DFT results

compound; space group; functional; result
Ga₅AlAs₄Sb₂; Pmm2; HSE06; E_f -0.39 eV per atom
Ta2Mo; Cmcm; MACE-MPA-0 (machine-learned potential); lowest zone-center optical phonon frequency (negative if imaginary) 103.0 cm⁻¹
ordered Zn₀.₇₅Cd₀.₂₅; R-3m; r²SCAN; "density 7.772 g/cm^3; mean nearest-neighbour distance 2.709 Å; unit-cell parameter a 2.953 Å; unit cell dimension c 26.19 Å; mean distance d_avg of the 12 nearest atoms from the Cd site 2.924 Å"
MgGa2HfO6; R3; r2SCAN+D3(BJ)-ATM; theoretical VBM–CBM gap 4.40 eV
FrAgCu2Te2; C2/m; PBEsol; bulk elastic modulus 16 GPa
Li₂CaTiO₄; I-42m; PBEsol+D3(BJ); "lowest zone-center optical phonon frequency (negative if imaginary) 218.8 cm⁻¹; mean clamped-ion dielectric constant 3.894; orientationally averaged refractive index in the long-wavelength limit 1.973; optical anisotropy Δn (n_e − n_o) -0.003"
MgLaAg₂Hg₂; P-3m1; PET-MAD-S 1.6 (machine-learned potential); E_f -0.30 eV per atom
GaB₄P₄Sb; Imm2; PBEsol; E_f -0.11 eV per atom